| compound | symmetry | system | theory | remark | result |
|---|---|---|---|---|---|
| low-quartz SiO2 (0001) surface covered with geminal silanols at 9.7 OH groups per nm² | - | etch step (*O)SiF3 + H2S(g) → *OH + SiF3(SH)(g) (H2S breaking the last Si-O back bond; once the site has reacted with 1 HF), 1.44 nm² cell | RPBE//r2SCAN+rVV10 | not checked against measurements | adsorption energy E_ads before reaction (negative = exothermic) -0.04 eV; ΔE_rxn with reactants and products at infinite separation -0.27 eV; ΔE (separated reactants → adsorbed products) 0.29 eV; desorption energy E_des of the volatile product -0.56 eV |
| perovskite CaTiO3 with 4 La for Ca and 4 Al for Ti in 8 formula units | - | one quasi-random cell, stress-free, space group P1 | r2SCAN+rVV10 | not checked against measurements | average bond length at the Al sites 1.908 Å; minimum Al bond distance d_min 1.873 Å; effective CN of Al atoms 6; largest Al displacement magnitude u_max from ideal positions 0.05 Å; largest O displacement magnitude u_max from ideal positions 0.50 Å |
| Si–N bond scission by aqueous HF in the presence of H3O⁺ for the SiH3–NHSiH3 cluster model of H-rich SiN_x or polysilazane | - | 3 further explicit waters, etchant at 1 mol/L, its parts already together, associative path | LC-ωPBE-D3(BJ)/SMD//B3LYP-D4 | this method missed its lab check; the change with temperature is unreliable; ωB97M-V's Si-N barriers are far below those from measured etch rates | log10(k_Eyring/s⁻¹) per bond at 80 °C with 1 mol/L pre-associated etchant 7.4 |
| wet-etch step in which aqueous F⁻ breaks the Si-H bond on silicon (modeled as the cluster SiH(SiH3)2-H) | - | 4 further explicit waters, etchant at 1 mol/L, associative path | LC-ωPBE-D3(BJ)/SMD//B3LYP-D4 | this method missed its lab check | activation free energy at 25 °C (largest rise from the reactants or any earlier minimum) 115.6 kJ mol⁻¹; log₁₀(k_TST/s⁻¹) per bond (25 °C, [etchant] = 1 M) -7.5 |
| benzotriazole adsorbed on β-Si3N4(0001) with 6.0 F and 6.0 NH per nm² | - | coverage 0.67 per nm², intact | HSE06-D3//r2SCAN+rVV10 | not checked against measurements | adsorption energy, negative when adsorption is favourable -0.72 eV |
| a-HfO2 slab with 6.7 surface OH per nm² | - | HfCl4 adsorbed on a full inhibitor layer of iodoethane (bound by EtI → C2H5* + I*; 1.7 per nm²), less one molecule per cell,, 1.19 nm² cell, gas at 10 Pa | transition-state theory on rev-vdW-DF2//r2SCAN+rVV10 | not checked against measurements; one patch of a glass that a learned potential made; with estimated vibrations | base-10 logarithm of the equilibrium fractional coverage of the intact adsorbate at 250 °C, without reactions 0.0 |
| gaseous InCl(OH2) | - | name: aquachloroindium | ωB97M-V without VV10//ωB97X-D3(BJ) | not checked against measurements | static isotropic electronic polarizability α_iso 10.2 Å^3 |
| InGaZnO4 in the amorphous phase | - | Zn atom (bonded to 4 O; 3.77 Å from the defect) at an O vacancy (charge 0; the missing O was bonded to 1 In and 2 Zn; nearest metals Zn at 1.9 Å, In at 1.9 Å, Zn at 2.3 Å, Ga at 2.8 Å and Ga at 3.0 Å) | LAK on r2SCAN geometries | such values missed their lab check; a learned potential made the glass | ⁶⁷Zn quadrupolar coupling constant C_Q -15.8 MHz |
| decomposition of surface-bound SiH4 to surface-bound SiH3 and H on Mo(110) with 6.2 coadsorbed Br atoms per nm² | - | 1.12 nm² cell | harmonic transition-state theory on RPBE//rev-vdW-DF2 | - | log10(reaction probability per collision from the gas) at 300 °C, site blocking by the layer ignored -0.8 |
| a-SiBCN (8 at.% H, Si28B24N54C8H10 supercell) | - | one He atom | r2SCAN+rVV10 | not checked against measurements; the glass is a bond-switching model | median lowest-site insertion energy E_ins (5 cells, free-gas reference, negative = bound) -0.05 eV; energy of solution from the free gas into the most stable site, zero-point energy included (negative if bound, median of 5 simulation cells) -0.03 eV |
| AlF2 adsorbed on Ir(111) | - | - | RPBE//rev-vdW-DF2 | the same calculation in rev-vdW-DF2 missed its lab check | formation energy relative to Al(s), HF(g) and H2(g) -3.53 eV |
| substitutional F on the O site in amorphous In-Ga-O (In:Ga = 1:1) | - | mean over sites | DFT-HSE06 | a learned potential made the glass; not checked against measurements; the sites that gave a value needn't be typical | V_O filling energy per ½F2 (charge 0 vacant, +1 occupied, εF at the CBM, negative if energy is released) -4.26 eV; V_O filling energy per ½F2 (charge +2 vacant, +1 occupied, εF at the CBM, negative if energy is released) -4.41 eV |
| wurtzite GaN | P6_3mc | H substituting for N, neutral, H relaxed off the site, like an interstitial beside a vacancy, 1e20 defects/cm³, 300 K, relaxation-time approximation | r2SCAN + T-matrix and Boltzmann transport | this method missed its lab check | phonon frequency f_50 at 50% of the accumulated κph 2.2 THz; cutoff phonon mean free path for 50% accumulation of κ_lat 150 nm |
| F-terminated Si(100)-(2×1) (one F per dimer atom) | - | etch step (*Si)SiF3 + HCl(g) → *SiH + SiClF3(g) (HCl breaking the last Si-Si back bond; once the site has reacted with 2 F2), 1.18 nm² cell | HSE06-D3(BJ)//r2SCAN+rVV10 | not checked against measurements | adsorption energy E_ads before reaction (negative = exothermic) -0.15 eV |
| the gas-phase dissociation In(MeCp)Me⁺ → InMe + MeCp⁺ | - | - | ωB97M-V//ωB97X-D3(BJ) | not checked against measurements; a ground state's spin is unsure | dissociation energy at 0 K 3.40 eV |
| NiSi | Pnma | MnP-type structure, axes b < a < c, in shear on (100) along [010], other stresses relaxed | RPBE | the same calculation in r2SCAN missed its lab check; the structure may change to another form before the highest stress; not well converged with the k-mesh, so an early peak may not be real | ideal shear strength (first maximum of the true stress) 11.9 GPa |
| LaAlO3 glass | - | reaction La-O + NH3 → La-NH2 + H-O of one molecule with one La-O bond, at one 2.28 Å bond picked for a low transition state, with the attacked La bonded to 6 O, and the leaving O to 3 La at angles of 103° and 114° to the bond | transition-state theory on r2SCAN+rVV10 | not checked against measurements; a learned potential made the glass; other bonds change too; may be several orders of magnitude too high; the search is unsure in glasses with a metal; the attacked bond doesn't fully break; no tunnelling or back reaction | log₁₀ of the elementary-step rate constant in s⁻¹ once the molecule has reached the bond, at 25 °C 6.0; decadic logarithm of the rate in s⁻¹, normalised per bond, with the dissolved molecules in equilibrium with 1 bar of gas at 25 °C 6.0 |
| aqueous conversion of [Fe(C6H4O2)(H2O)4]⁺ (octahedral, sextet, ligand bound by 2 phenolic O) to [Fe(C6H4O2)(H2O)3]⁺ (trigonal bipyramidal, sextet, ligand bound by 2 phenolic O) | - | balanced by liquid water; ligand, in any protonation state: catecholate | PBE0-D3(BJ)/SMD//B3LYP-D4 with no outer waters | not checked against measurements; a ligand is largely a radical, so the oxidation state is only formal | Gibbs energy change under standard-state conditions at 25 °C 14.6 kJ mol⁻¹ |
| doubly H-occupied O vacancy in amorphous indium gallium zinc oxide (In:Ga:Zn = 4:2:3) | - | mean over sites | HSE06 + transition-state theory with r2SCAN prefactors | a learned potential made the glass; not checked against measurements; in r2SCAN it would probably ionise first at some sites; a larger cell would probably lower r2SCAN's barrier at most sites | decimal logarithm of the per-second rate of the lowest-barrier step from two metal-bonded H to H2 at 100 °C, charge 0 -5.4; decimal logarithm of the per-second rate of the lowest-barrier step from two metal-bonded H to H2 at 250 °C, charge 0 0.0; decimal logarithm of the per-second rate of the lowest-barrier step from two metal-bonded H to H2 at 400 °C, charge 0 3.1 |
| CaBe2Ge2-type Ir2Si2Y | - | r2SCAN structure | PBEsol + Boltzmann transport with a constant relaxation time | the same calculation in r2SCAN missed its lab check on Hall coefficients for a constant mean free path; so anisotropic that a polycrystal's value can lie far from the mean | ordinary low-field Hall coefficient RH for B ∥ a at 295 K (negative for electrons) 4.72 ×10⁻¹⁰ m³/C; weak-field ordinary Hall constant at 295 K for a c-axis field (positive if hole-like) -1.06 ×10⁻¹⁰ m³/C; 295 K ordinary Hall coeff. (low field, avg. over directions, − for electrons, + for holes) 2.80 ×10⁻¹⁰ m³/C |
| gas-phase dissociative electron attachment e⁻ + SiHMeCl → SiMeCl⁻ + H | - | - | CCSD(T)//ωB97X-D3(BJ) | not checked against measurements | thermochemical onset at 0 K 1.58 eV |
| CHC* dissociation to C2* + H* on the IrAl(110) surface exposing both Al and Ir | - | - | rev-vdW-DF2 | not checked against measurements | energy change of the surface reaction, each species adsorbed on its own 0.00 eV |
| gas-phase reaction HfCpCl3 + SiH(OSiH3)3 → HfHCl3 + Si(OSiH3)3(cyclo[CHCHCHCHCH]) | - | second reactant: a molecular model of a hydride; surface modeled: silica | ωB97X-D3(BJ) | - | ΔrS(298 K, 1 bar) -1.9 J/(mol K); reaction zero-point energy change ΔE_ZPE -8.1 kJ mol⁻¹ |
| the reaction Ru(cyclo[C(CHCH3)CHCHCHCH])* → Ru* + cyclo[C(CHCH3)CHCHCHCH]* on Ru(0001) | - | - | rev-vdW-DF2 | this method puts whole depositions too far uphill | energy change of the surface reaction, each species adsorbed on its own -0.47 eV |